* Al6Re (Cmcm), Al-rich by 0.2 at.%: RPBE + transition-state theory with r²SCAN vibrations (remark: the same calculation in r2SCAN missed its lab check on diffusion in compounds; a lower path may exist) Ea of Al net-transport diffusivity (not tracer) at 300 °C, ∥ c 1.61 eV, base-10 logarithm of the net-transport diffusion coefficient of aluminum along [001], as distinct from its tracer value, in cm²/s at 100 °C -23.4, base-10 logarithm of the net-transport diffusion coefficient of aluminum along [001], as distinct from its tracer value, in cm²/s at 300 °C -15.9, base-10 logarithm of the net-transport diffusion coefficient of aluminum along [001], as distinct from its tracer value, in cm²/s at 400 °C -13.8